Calculated properties

We ran r²SCAN+rVV10 on thallium tetrafluoroaluminate (TlAlF4) in P4/mbm and found that its B0 is 63 GPa.

When CaLa5S8 in I-4 is calculated with r²SCAN+rVV10, the B0 is 76 GPa.

We ran PBEsol on LiBa4CaSi8B4O28 in Fmm2 and found that its B0 is 76 GPa.

When Y3Sb2S in P-3m1 is calculated with r2SCAN, the B0 is 72 GPa.

When BeTaB in P-6m2 is calculated with r2SCAN, the B0 is 255 GPa.

We ran r2SCAN on TiHf2O6 in P4_2/mnm and found that its B0 is 229 GPa.

When Ni5B2 in C2/c is calculated with r2SCAN, the B0 is 249 GPa.

We ran r2SCAN on NiCu6Dy2Ba4O15 in Cmmm and found that its B0 is 121 GPa.